First-principles data

Compound	Space group	Case	Method	Remark	Result
cubic Y2O3	Ia-3	Ge on Y's site next to Zr on Y's site, in its lowest form at each charge	HSE06 hybrid DFT	the supercell may bias an open shell's anisotropy; not checked against measurements	slope of the formation energy with tensile biaxial strain in the (001) plane (charge -1, Fermi level at the valence band top, minimum over orientations) -74 meV/%; slope of the formation energy with tensile biaxial strain in the (001) plane (charge -1, Fermi level at the valence band top, maximum over orientations) 43 meV/%; slope of the formation energy with tensile strain under uniaxial stress along [110] (charge -1, Fermi level at the valence band top, minimum over orientations) -53 meV/%; slope of the formation energy with tensile strain under uniaxial stress along [110] (charge -1, Fermi level at the valence band top, maximum over orientations) 60 meV/%
4H-SiC	P63mc	Mg on Si's site next to P on C's site, 4H polytype, charge +1, spin 1, on the quasi-cubic site of C and the quasi-cubic site of Si, about Cs symmetry, nucleus: C with 4 Si at 1.87 to 1.90 Å, 2.85 Å from the atom with the most spin, mean of 2 alike	r2SCAN on HSE06 geometries	-	net spin on the atom (in its Voronoi cell) 0.054 electrons
gas-phase dissociation Cu(acac)(PMe3) → Cu(acac) + PMe3	-	acac: acetylacetonato	PBE0-D3(BJ)//ωB97X-D3(BJ)	not checked against measurements	bond dissociation energy at 0 K 1.87 eV
Ni2Si	Pnma	Pt on Si's site	r2SCAN meta-GGA	not checked against measurements	solution energy (against bulk Pt and bulk Si) 1.91 eV